* Hf2ZrGeN4O2 (P4mm, tetragonal), 1/1 SL: N12 near-Fermi-level density of states (DOS, window half-width ≈ 0.4 eV) 0.055 states/eV per atom
* CsAlAsH (P3m1, trigonal): LDA effective mass of electrons 0.21 m₀
* BaCaZrPbO6 (Cm, monoclinic), 1/1 SL: PBEsol average volume per atom 14.2 A^3/atom
* yttrium disulfide (Immm, orthorhombic): revTPSS calculated E_gap 1.24 eV
* MoSi2-type Au2Al: PET-OMat-S (machine-learned potential) B_0 126 GPa
* BaCa2Zn2Cd2 (R-3m, rhombohedral): rev-vdW-DF2 (remark: doubtful: it includes the strain energy of another functional's geometry) ΔH_f -0.24 eV/atom
* Ti6HfAl (P-6m2, hexagonal), 1/1 SL: LDA near-Fermi-level density of states (DOS, window half-width ≈ 0.4 eV) 1.194 states/eV per atom
* CdNiSn2N4 (P2221, orthorhombic), 2/2 SL: r2SCAN average volume per atom 14.4 A^3/atom